First-principles data

When a neutral zinc-on-tellurium antisite (Zn_Te) in ZnY6Te2 (P-62m) (relative to the pure elements, supercell of 27 atoms) is calculated with PET-OMat-S (machine-learned potential), the formation energy is 2.37 eV.

When a neutral F vacancy (next to 1 Li) in Li2CaHfF8 (I-4) (24-atom cell, from the pure elements) is calculated with r2SCAN meta-GGA, the formation energy is 6.84 eV.

We ran HSE06 hybrid DFT on the neutral titanium self-interstitial (Ti_i) in Ti2Mg2CaO7 (Imm2) (relative to the pure elements, supercell of 24 atoms) (remark: doubtful: it includes the strain energy of another functional's geometry) and found that its formation energy is 1.63 eV.

When a neutral vacancy on the magnesium sublattice (V_Mg) in Au4MgSr2Si3 (P-4m2) (relative to the pure elements, supercell of 40 atoms) is calculated with PET-OMat-S (machine-learned potential), the formation energy is 0.74 eV.

We ran HSE06 hybrid DFT on a neutral antimony-on-zirconium antisite (Sb_Zr) (8-fold site) in Zr5Sb3 (P63/mcm) (Sb-rich environment, 48 atoms per supercell) (remark: doubtful: it includes the strain energy of another functional's geometry) and found that its formation energy is 1.23 eV.

We ran r2SCAN meta-GGA on a neutral magnesium-on-niobium antisite (Mg_Nb) (6-fold site) in Nb2Mg2O7 (P-1) (relative to the pure elements, supercell of 44 atoms) and found that its formation energy is 8.19 eV.

We ran DFT (PBEsol) on a neutral vacancy on the aluminum sublattice (V_Al) in Al4Ni2CoRu (P4/mmm) (relative to the pure elements, supercell of 32 atoms) and found that its formation energy is 3.09 eV.

We ran AM05 on a neutral Ni vacancy in Mg2Ni3As (R-3m) (24-atom cell, from the pure elements) (remark: doubtful: it includes the strain energy of another functional's geometry) and found that its formation energy is 1.25 eV.

When a neutral La vacancy in a sheet of LaH2Cl (72-atom cell, from the pure elements) is calculated with MACE-MPA-0 (machine-learned potential), the formation energy is 6.49 eV.

When neutral interstitial hydrogen (H_i) in ZnCd5Te6 (Pm) (relative to the pure elements, supercell of 24 atoms) is calculated with BLYP (remark: doubtful: it includes the strain energy of another functional's geometry), the formation energy is 1.92 eV.

We ran DFT-LDA on a neutral vacancy on the sulfur sublattice (V_S) in AlPS2Se2 (P222) (relative to the pure elements, supercell of 24 atoms) (remark: doubtful: it includes the strain energy of another functional's geometry) and found that its formation energy is 2.02 eV.

We ran r2SCAN meta-GGA on a neutral vacancy on the hafnium sublattice (V_Hf) (site 1 of 2) in Hf4MgS8 (C2/m) (relative to the pure elements, supercell of 26 atoms) and found that its formation energy is 3.24 eV.